First-principles data

When C(N) (site 2 of 3) in rhombohedral Hf₃N₇Zr₄ (R3) (1 in 14) is calculated with r2SCAN+rVV10, the electronic DOS in a window of about ±0.4 eV centered on the Fermi energy is 0.311 states/eV per atom.

When monoclinic Cu₄GeS₈TiZn₂ (Pm) is calculated with PET-OMAD-S (machine-learned potential), the volume per atom is 18 Å^3/atom.

We ran r2SCAN meta-GGA on monoclinic Rh₄VW (P2/m) and found that its volume per atom is 14 Å^3/atom.

When orthorhombic HoIS (Pmmn) is calculated with rVV10, the magnetic moment is 1.3 Bohr magnetons per atom.

When CaNiPd3Ga6 (P-6m2) is calculated with r2SCAN+rVV10 (remark: doubtful: it includes the strain energy of another functional's geometry), the ΔEf is -0.6 eV atom⁻¹.

When Ag(Mn) in phi-Al₁₀Mn₃ (1 in 6) is calculated with HSE06 hybrid DFT (remark: doubtful), the substitutional energy is 0.8 eV.

We ran DFT-LDA on Si substituting for N (6-fold site) in ZnWN2 (P63mc) (25% Si) and found that its electronic DOS in a window of about ±0.4 eV centered on the Fermi energy is 0.349 states/eV per atom.

When N(O) (next to 2 La and 3 Y) in monoclinic LaLuO₉Y₄ (Cm) (1 in 27) is calculated with HISS, the theoretical energy of the lowest unoccupied state relative to the highest occupied state is 3.212 eV, the net spin magnetization integrated over the cell is 1 Bohr magnetons and the maximum atom-resolved spin moment is 0.820 Bohr magnetons.